Computed values

At the r2SCAN+rVV10 level, Mn3CoP3 (Pnma) shows a formation energy per atom of -0.56 eV/atom. At the r²SCAN level, Pb7C2 (P21/m) shows a density of 10.48 g cm⁻³, a signed distance to the hull of all other phases (positive above) of 42 meV/atom, a crystal binding energy relative to isolated atoms of 3.84 eV/atom and a DOS at the Fermi level of 0.40 per eV per atom. According to r²SCAN, CaNF (C2/m) has a V/N of 13.7 A^3/atom. At the spin-polarised G0W0@r2SCAN level, α-Sr2VO4 (start: r²SCAN) shows an energy separation from the CBM up to the lowest empty d state in one-shot GW on r2SCAN of 0.00 eV.